First-principles data

crystal & space group & case & method & remark & result \\
\hline
(11-20)-oriented In3GaP2Sb2 surface & R3m & 4.3 Å slab & r²SCAN & - & electron affinity 3.6 eV \\
(10-10)-oriented La3RhPt2Sn3 surface & P-62m & 13.1 Å slab & r2SCAN+SOC & - & calculated band gap 0.0 eV \\
(010)-oriented CrRu5 surface & Cm & 5.3 Å slab & HSE06 & - & density of states within about 0.2 eV of the Fermi level 0.891 states/eV per atom \\
Ti5Sb3 & I4/mcm & - & PET-OMat-S (machine-learned potential) & - & elastic constant C44 30.69 GPa; Poisson's ratio (Hill average) 0.312; longitudinal speed of sound in a polycrystal 5.171 km/s; transverse speed of sound in a polycrystal 2.702 km/s; elastic Debye temperature 338.2 K \\
Cd3Hg2ZnTe6 & P1 & Bi substituting for Te (site 6 of 6), 1 in 18 & GAM & doubtful: it includes the strain energy of another functional's geometry & substitution energy 1.8 eV \\
MnAu2Ag & I-4m2 & (100) surface, 4.0 Å film & PBEsol & - & largest spin moment on one atom 4.229 μB \\
selenium (Se) & Pm-3m & iodine on a lattice site, 1-in-32 replacement & HSE06 & doubtful & substitution energy 0.7 eV \\
NbO & Pm-3m & H substituting for O, 1 in 12 & PBEsol+DMFT & - & largest lasting moment of a d shell in the paramagnet 0.087 μB; largest instantaneous moment of a d shell 1.638 μB \\